Hf2Ti2N4Br3Cl (Pm, No. 6) | PBE+D3(BJ) | energy of mixing from HfTiN2Cl2 and HfTiN2Br2 in the P21/m structure: -3.102 meV/atom